With harmonic transition-state theory on RPBE//rev-vdW-DF2, we obtain for SiCl2F2* → SiCl2F* + F* on Ni/Si-terminated NiSi(111) (remark: the saddle is mainly another motion than the bond's breaking) a base-10 logarithm of the per-site reverse rate constant in s⁻¹ at 300 °C and unit coverages of -4.4 and a log10 of the probability of reaction per surface impingement from the gas at 300 °C of -13.8.
Calculations on GaN in the flat-layer P6_3/mmc-type hexagonal structure (planarity imposed), with Zn on 12.5% and Hf on 12.5% of cation sites (σ = 0, single SQS configuration, Ga36Zn6Hf6N48) with LDA (remark: not checked against measurements) yield an a lattice parameter of 3.339 Å and a c-axis length of 4.665 Å.
With ωB97M-V//r2SCAN+rVV10, we obtain for the reaction Hf(NH2)* + F* + NH3(g) → Hf(NH2)2* + HF(g) at a top Hf atom (originally bonded to already come out onto the surface, 6.3 Å from its site, and has 6 F) on fluorinated (-111) facet of m-HfO2 carrying 18.3 F per square nanometre (for a reconstructed variant of the surface, lateral cell area 1.31 nm²) (remark: not checked against measurements; the surface has many rebuilt forms, and lower ones may exist; the surface is metastable, as it has a lower form) a reaction energy of the ligand's uptake of 0.74 eV.
With rev-vdW-DF2, we obtain for substitutional Mo at the Pt site 4.0 Å below the Si-terminated PtSi(011) surface (axis convention b < a < c) a perpendicular height of molybdenum measured from the outermost atoms of the clean surface of -3.84 Å, a deviation of the molybdenum atom from the regular lattice position of 0.19 Å, a minimum Mo–Si interatomic distance of 2.43 Å, a minimum Mo–Pt interatomic distance of 2.90 Å, a Bader charge of the molybdenum atom of 0.25 e and a Δr_max (host atoms) of 0.18 Å.